Simulation summary

According to r2SCAN+rVV10//rev-vdW-DF2, the decomposition of surface-bound N$_{2}$O to surface-bound NO and N on Ru(0001) with 2.9 coadsorbed CH$_{2}$CHCH$_{2}$ per nm² (1.02 nm² surface supercell) (remark: the same calculation in rev-vdW-DF2 missed its lab check on clean surfaces' barriers; the clean surface's value is doubtful) has a difference in gas-referenced transition-state energy between the covered and clean surfaces (covered − clean) of -0.23 eV.
According to r2SCAN+rVV10//rev-vdW-DF2, the reaction CH3CH2OH* → CH3CHOH* + H* on Rh(111) precovered with 2.5 Me-amd per nm² (1.57 nm² cell, Me-amd: N,N'-dimethylacetamidinate) (remark: the same calculation in rev-vdW-DF2 missed its lab check on clean surfaces' barriers; the slab's lower magnetic state isn't used; it binds differently on the clean surface; the clean surface's cell may differ in width) has a difference in gas-referenced transition-state energy between the covered and clean surfaces (covered − clean) of 0.04 eV.
According to optB88-vdW//rev-vdW-DF2, the surface reaction NH$_{3}$(ads) + Br(ads) → NH$_{2}$(ads) + HBr(ads) on Mo(321) bearing 6.3 preadsorbed Br per nm² (1.11 nm² surface supercell) (remark: the same calculation in rev-vdW-DF2 missed its lab check on clean surfaces' barriers; it binds differently on the clean surface; the clean surface's value is doubtful) has a difference in gas-referenced transition-state energy between the covered and clean surfaces (covered − clean) of 1.19 eV.
At the optB88-vdW//rev-vdW-DF2 level, the dissociation step H$_{2}$(a) → 2 H(a) over Ir(111) with an adlayer of 7.8 NH per nm² (1.03 nm² surface supercell) (remark: the same calculation in rev-vdW-DF2 missed its lab check on clean surfaces' barriers; the layer has a lower arrangement that the search missed; the barrier may be too high, as the path starts above the reactants' lowest state; counts from the reactant's rearranged layer; the top may be too high, as its layer is in a higher form than the reactant's; the saddle is mainly another motion than the bond's breaking; the clean surface's value is doubtful) shows a difference in gas-referenced transition-state energy between the covered and clean surfaces (covered − clean) of 0.54 eV.